DFT results

| compound | space group | case | theory | remark | result |
|---|---|---|---|---|---|
| α-quartz SiO₂ | #154 | Zr atom occupying a Si lattice site paired with an O self-interstitial (Zr_Si–Oᵢ), charge +2, spin 1, about C1 symmetry, nucleus: O with 2 Si at 1.61 to 1.62 Å, 2.57 Å from the atom with the most spin | r2SCAN on HSE06 geometries | in a test radical the isotropic part was over 25% off the all-electron value | isotropic ¹⁷O hyperfine constant A_iso -1.81 MHz; A_dip(¹⁷O) (A∥ = A_iso + 2A_dip) -1.86 MHz |
| monoclinic HfO₂ | - | Mo atom occupying a Hf lattice site (Mo_Hf), charge -1, spin 3/2, about C1 symmetry, nucleus: O with 2 Hf at 2.02 to 2.10 Å and 1 Mo at 2.11 Å, 2.11 Å from the atom with the most spin | PBEsol on HSE06 geometries | - | isotropic ¹⁷O hyperfine constant A_iso 2.52 MHz; A_dip(¹⁷O) (A∥ = A_iso + 2A_dip) 1.36 MHz; ¹⁷O NQCC -2.03 MHz; spin density integrated over the atom's Voronoi cell 0.079 electrons |